Computed values

[r²SCAN+rVV10] slab model of the monoclinic ZrO2 (010) surface (P21/c, free-standing, 12 cation layers), clean slab (remark: not checked against measurements): mean cation q_Bader (cation layer 1 from the surface, two-face average) = 2.62 e, mean cation q_Bader (cation layer 2 from the surface, two-face average) = 2.66 e, mean cation q_Bader (cation layer 3 from the surface, two-face average) = 2.67 e, mean cation q_Bader (cation layer 4 from the surface, two-face average) = 2.67 e, mean cation q_Bader (cation layer 5 from the surface, two-face average) = 2.67 e, mean cation q_Bader (cation layer 6 from the surface, two-face average) = 2.67 e